r²SCAN+rVV10 run on V2S5 in P-3m1 finished: largest atom-resolved magnetic moment = 1.01 μ_B, saturation magnetization = 0.09 T, absolute value of the spin polarization at EF = 41 %, FM stabilisation energy against the most favourable competing order = -13 meV per magnetic atom
r2SCAN meta-GGA run on V₂SiO₄ in Fd3̄m finished: largest atom-resolved magnetic moment = 2.05 μ_B, saturation magnetization = 0.00 T, FM stabilisation energy against the most favourable competing order = -445 meV per magnetic atom